Simulation summary

formula & space group & system & functional & remark & result \\
\hline
GaP & - & Cd atom occupying a Ga lattice site complexed with a Cd atom occupying a Ga lattice site, charge -1, spin 1/2, about C2v symmetry, nucleus: P with 4 Ga at 2.35 to 2.36 Å, 3.74 Å from the atom with the most spin, mean of 4 alike & HSE06 & the isotropic part lacks core polarization & principal ³¹P hyperfine value (smallest in size) -0.08 MHz; principal ³¹P hyperfine value (middle in size) -0.28 MHz; principal ³¹P hyperfine value (largest in size) 24.1 MHz \\
β-Ga2O3 (010) surface without adsorbates & - & surface Ga atom (bonded to 3 O, and to O of the adsorbate; level with the adsorbate-free surface's top heavy atom) beside the adsorbed product of the step H2O → OH* + H* (H2O dissociates at a bond to H), coverage 0.73 per nm² & r2SCAN ΔSCF on r2SCAN+rVV10 geometries & its lab check passed, but had no case like this; the surface is metastable, as it has a lower form; the product may have lower forms & core-level Ga 2p3/2 binding-energy shift (relative to the substrate's own line) 0.20 eV; initial-state part of the Ga 2p3/2 shift (relative to the substrate's own line) 0.07 eV; final-state (screening) part of the Ga 2p3/2 shift (relative to the substrate's own line) 0.13 eV \\
S on N's site with added H near the interface of SiO2 on the polar faces of GaN & - & 3.9 Å into the GaN from interface 1, the Ga face, (0001), of GaN against SiO2 & HSE06 & one site in one model & net spin moment (charge state 0) 0.00 μB \\
hydrogen interstitial defect in amorphous In-Al-Zn oxide of metal composition In:Al:Zn = 3:1:2 & - & 154-atom sample no. 5 & DD-PBE0 + transition-state theory with r2SCAN prefactors & a learned potential made the glass; the activation energy is too high, to judge by measurements on In-Ga-Zn oxides & activation energy of the defect's diffusivity (charge +1, 100 to 400 °C) 1.16 eV; log10 of the diffusivity's Arrhenius prefactor in cm²/s (charge +1, 100 to 400 °C) -1.9 \\
bare (001) surface of the monoclinic polymorph of ZrO2 & - & ordered monolayer of the sulfonic acid C10H5F17O3S (R-SO3H → RSO3* + H*, R = 1H,1H,2H,2H-perfluorodecyl, H* on a surface anion), 3.73 molecules per nm², 1 per cell & optB88-vdW on rev-vdW-DF2 geometries & not checked against measurements; the surface may rebuild to a lower form & reaction energy per molecule (from the uncoated surface and the gas, negative if favourable) -4.07 eV \\
Nb4N3 & I4/mmm & Mo migration by the interstitial mechanism & RPBE on r2SCAN geometries & not checked against measurements; a lower path may be missing & migration barrier (in all three dimensions) 2.54 eV; solution energy at the highest saddle (against bulk Mo) 9.39 eV \\
V_N + 2H defect close to the interface of Si3N4 on the polar faces of GaN & - & 1.5 Å into the amorphous Si3N4 from interface 1, the Ga face, (0001), of GaN against Si3N4 & HISS & one site in one model; the defect moves or rebonds away from this site; its rebonding leaves an atom further out short of a bond; not checked against measurements & binding energy (positive if bound) relative to 2 free H atoms (charge 0 before and after) 5.20 eV \\
CoH(PF3)2 adsorbed on Co/Si-terminated CoSi2(110) & - & - & rev-vdW-DF2 & - & shortest bond from adsorbate Co to surface Si 2.23 Å; shortest bond from adsorbate Co to surface Co 2.49 Å; shortest bond from adsorbate H to surface Co 1.75 Å; Co-P bond length within the adsorbate 2.07 Å; F-P bond length within the adsorbate 1.58 Å; Co-H bond length within the adsorbate 1.59 Å \\
bare (1-102)-oriented α-Al2O3 substrate & - & ordered monolayer of the carboxylic acid C13H26O2 (R-COOH → RCOO* + H*, R = dodecyl, H* on a surface anion), 4.11 molecules per nm², 1 per cell & BEEF-vdW on rev-vdW-DF2 geometries & this kind of calculation missed its lab check; such changes were mostly too negative & change in work function on coating (the step in the vacuum level, with no band bending) -1.34 eV \\
α-cristobalite SiO2 (101) with silanol number αOH = 4.9 nm⁻² (single silanols) & - & Sb atom (in C5H14OSbSiTe; bonded to O and Te, and to O of the surface) of the adsorbed product of the step O-Sb(OEt)2* + Te(SiMe3)2 → O-Sb(OEt)(Te(SiMe3))* + SiMe3(OEt) (earlier: Sb(OEt)3 binds at O-H and loses OEt as EtOH), coverage 0.61 per nm² & HSE06 ΔSCF on r2SCAN+rVV10 geometries & not checked against measurements; the product may have lower forms; less sure, as electrons probably drifted into a level that the hole pulls down & core-level Sb 3d5/2 binding-energy shift (relative to Sb bonded to 3 O in gaseous Sb(OEt)3) -0.16 eV \\
TaC & Fm-3m & interstitial Ar, Ar takes a site of C and pushes that atom out, under 1 bar of Ar, if no compound forms & r2SCAN & not checked against measurements; the small cell strains the interstitial, raising its energy & log10 of the solubility in Ar atoms per host atom (100 °C) -198.2; log10 of the solubility in Ar atoms per host atom (400 °C) -112.5; log10 of the solubility in Ar atoms per host atom (800 °C) -72.8 \\
Al4Sb3As & P-43m & B atom occupying an As lattice site, an ordered alloy, with the pure elements as reservoirs & rev-vdW-DF2 with HSE06 band edges & not checked against measurements & formation energy with Fermi level in mid gap 2.57 eV; most stable charge with Fermi level in mid gap -2 e \\